Calculated properties

A Se atom (in HSe; bonded to H, and to Zr of the surface; accepting 2 H bonds from O) of reacted H2Se (split into HSe (on Zr) and H (on O)) on hydroxylated monoclinic ZrO2(-111), with 4.5 bridging OH per nm² (coverage 0.75 per nm²) was studied in HSE06 ΔSCF on r2SCAN+rVV10 geometries (remark: not checked against measurements; other products may be lower), where its Se 3d5/2 chemical shift referenced to the selenium atom bonded to 2 H in the free H2Se molecule equals -3.61 eV.
Within RPBE ΔSCF on r2SCAN+rVV10 geometries, a Se atom (bonded to 3 Co of the surface) of reacted H2Se (split into Se (on Co) and 2 × H (on Co)) on bare Co(0001) (coverage 1.19 per nm²) (remark: not checked against measurements; other products may be lower) is found to have a work-function-corrected Se 3d5/2 binding energy shift vs. Se with 2 bonded H neighbours in H2Se vapour (Φ of the adsorbate-free surface added) of -4.06 eV.
A Se atom (bonded to 4 W of the surface) of reacted H2Se (split into Se (on W) and 2 × H (on W)) on bare W(110) (coverage 0.88 per nm²) was studied in r2SCAN ΔSCF on r2SCAN+rVV10 geometries (remark: not checked against measurements; other products may be lower), where its work-function-corrected Se 3d5/2 binding energy shift vs. Se with 2 bonded H neighbours in H2Se vapour (Φ of the adsorbate-free surface added) equals -3.20 eV, its selenium 3d5/2 chemical shift (initial-state part, relative to selenium bonded to 2 H in H2Se vapour, after adding the work function of the surface without adsorbates) equals 0.89 eV and its final-state (FS) term of the Se 3d5/2 CLS (ref. Se bound to 2 H in H2Se gas, adsorbate-free surface WF added) equals -4.09 eV.
Within HSE06 ΔSCF on r2SCAN+rVV10 geometries, a Se atom (bonded to 2 H, and to Hf of the surface) of intact adsorbed H2Se on amorphous HfO2 with 6.7 OH groups/nm² (adsorbate coverage of 0.84 per nm²) (remark: not checked against measurements; one small patch, and a learned potential made the glass) is found to have a Se 3d5/2 chemical shift referenced to the selenium atom bonded to 2 H in the free H2Se molecule of -1.40 eV.